Computed values

At the r2SCAN level, a Zn atom (neighbours O at 2.04, 2.06, 2.14 and 2.25 Å; H at 1.80 Å; nearest metal Zn at 2.74 Å; 1.8 Å from the defect) at an O vacancy holding one H (charge +1; as H on metal; the missing O was bonded to 1 In and 3 Zn; nearest metals Zn at 1.9 Å, Zn at 2.0 Å, In at 2.0 Å, Zn at 2.8 Å and Zn at 3.3 Å) in InGaZnO4 with an amorphous structure (remark: such values missed their lab check; a learned potential made the glass; includes a lasting rearrangement of the glass; the sign means little, as η is near 1) shows a ⁶⁷Zn C_Q of 18.0 MHz and a quadrupolar asymmetry parameter ηQ of 0.88.